Simulation summary

Compound; System; Theory; Remark; Result
bare Ru(0001) slab; "triethylaluminium adsorbed on a full inhibitor layer of aniline (bound by aniline → C6H6N* + ½ H2; 1.9 per nm²), cell footprint 1.57 nm², gas pressure set to 10 Pa"; transition-state theory on rev-vdW-DF2//r2SCAN+rVV10; "not checked against measurements; with estimated vibrations"; log10 of the equilibrium fractional coverage of the molecular (non-dissociated) precursor state at 250 °C, ignoring its reactions -0.2
a-Al2O3 slab with 7.2 surface OH per nm²; "tricarbonyl(trimethylenemethane)ruthenium adsorbed on a full inhibitor layer of ethanol (bound by EtOH + OH* → C2H5O* + H2O; 5.4 per nm²), less one molecule per cell,, cell footprint 1.11 nm², gas pressure set to 10 Pa"; transition-state theory on HSE06-D3(BJ)//r2SCAN+rVV10; "not checked against measurements; one patch of a glass that a learned potential made; the slab has a lower form; with estimated vibrations"; log10 of the equilibrium fractional coverage of the molecular (non-dissociated) precursor state at 250 °C, ignoring its reactions -7.1
bare TiN(100); "bis(ethylbenzene)molybdenum adsorbed on a full inhibitor layer of 3-hexyne (bound by hexyne → C6H9* + ½ H2; 2.8 per nm²), 1.78 nm² cell, gas at 10 Pa"; transition-state theory on r2SCAN+rVV10; "not checked against measurements; a structure isn't fully relaxed; its electronic state is in doubt; with estimated vibrations"; log10 of the equilibrium fractional coverage of the molecular (non-dissociated) precursor state at 250 °C, ignoring its reactions -7.8
amorphous Si3N4 with 4.3 NH2 and 4.3 NH per 100 Å² of surface; "RuO4 adsorbed on a full inhibitor layer of 1,2,4-triazole (bound by triazole + NH2* → C2H2N3* + NH3; 3.4 per nm²), less one molecule per cell,, cell footprint 1.16 nm², gas pressure set to 10 Pa"; transition-state theory on optB88-vdW//r2SCAN+rVV10; "not checked against measurements; one patch of a glass that a learned potential made; the slab has a lower form; with estimated vibrations"; log10 of the equilibrium fractional coverage of the molecular (non-dissociated) precursor state at 250 °C, ignoring its reactions -5.4
bare W(110) slab; "MoCl5 adsorbed on a full inhibitor layer of 1,3-dimethylimidazol-2-ylidene (bound by IMe → C5H7N2* + ½ H2; 3.4 per nm²), cell footprint 1.48 nm², gas pressure set to 10 Pa"; transition-state theory on optB88-vdW//r2SCAN+rVV10; "not checked against measurements; with estimated vibrations"; log10 of the equilibrium fractional coverage of the molecular (non-dissociated) precursor state at 400 °C, ignoring its reactions 0.0
a-SiO2 slab with 4.1 surface OH per nm²; (1-ethyl-1,4-cyclohexadiene)(ethylbenzene)ruthenium adsorbed, cell footprint 1.45 nm², gas pressure set to 10 Pa; transition-state theory on HSE06-D3(BJ)//r2SCAN+rVV10; "not checked against measurements; one patch of a glass that a learned potential made; the reference surface relaxed to a lower form; the slab has a lower form"; log10 of the equilibrium fractional coverage of the molecular (non-dissociated) precursor state at 250 °C, ignoring its reactions -3.0
bare Mo(110) slab; "bis(cyclopentadienyl)dihydridomolybdenum adsorbed on a full inhibitor layer of (dimethylamino)trimethylsilane (bound by SiMe3(NMe2) → SiC5H14N* + ½ H2; 2.0 per nm²), cell footprint 1.54 nm², gas pressure set to 10 Pa"; transition-state theory on optB88-vdW//r2SCAN+rVV10; "not checked against measurements; it binds more strongly between the inhibitors; rates may be too high at low temperature; with estimated vibrations"; log10 of the equilibrium fractional coverage of the molecular (non-dissociated) precursor state at 250 °C, ignoring its reactions -6.5
hydroxylated m-ZrO2(-111) slab carrying 4.5 bridging OH per nm²; "H2O adsorbed on a full inhibitor layer of aniline (bound by aniline + OH* → C6H6N* + H2O; 2.3 per nm²), cell footprint 1.33 nm², gas pressure set to 10 Pa"; transition-state theory on optB88-vdW//r2SCAN+rVV10; r2SCAN+rVV10 missed its lab check on layers' densities and losses; log10 of the equilibrium fractional coverage of the molecular (non-dissociated) precursor state at 250 °C, ignoring its reactions -4.2
amorphous HfO2 with 6.7 OH per nm²; "HfCl4 adsorbed on a full inhibitor layer of ethanethiol (bound by EtSH + OH* → C2H5S* + H2O; 3.3 per nm²), less one molecule per cell,, 1.19 nm² cell, gas at 10 Pa"; transition-state theory on optB88-vdW//r2SCAN+rVV10; "not checked against measurements; one patch of a glass that a learned potential made; with estimated vibrations"; log10 of the equilibrium fractional coverage of the molecular (non-dissociated) precursor state at 250 °C, ignoring its reactions 0.0
Cl-terminated Si(100)-(2×1), one Cl per surface dimer atom; MoO2Cl2 adsorbed, cell footprint 1.18 nm², gas pressure set to 10 Pa; transition-state theory on ωB97M-V//r2SCAN+rVV10; not checked against measurements; log10 of the equilibrium fractional coverage of the molecular (non-dissociated) precursor state at 250 °C, ignoring its reactions -9.8
native oxide of molybdenum, modeled as amorphous MoO3 with 4.1 OH per nm²; "tetrakis(dimethylamido)hafnium adsorbed on a full inhibitor layer of (dimethylamino)trimethylsilane (bound by SiMe3(NMe2) + H* → SiC3H9* + C2H7N; 2.7 per nm²), cell footprint 1.46 nm², gas pressure set to 10 Pa"; transition-state theory on r2SCAN+rVV10; "not checked against measurements; one patch of a glass that a learned potential made; with estimated vibrations"; log10 of the equilibrium fractional coverage of the molecular (non-dissociated) precursor state at 250 °C, ignoring its reactions -8.3
bare Cu(111); "bis(ethylcyclopentadienyl)ruthenium adsorbed on a full inhibitor layer of CF3COOH (bound by CF3COOH → C2O2F3* + ½ H2; 6.1 per nm²), 1.48 nm² cell, gas at 10 Pa"; transition-state theory on r2SCAN+rVV10; "not checked against measurements; the adsorbed precursor is ionized, so this holds only at about one per cell; with estimated vibrations"; log10 of the equilibrium fractional coverage of the molecular (non-dissociated) precursor state at 250 °C, ignoring its reactions -6.3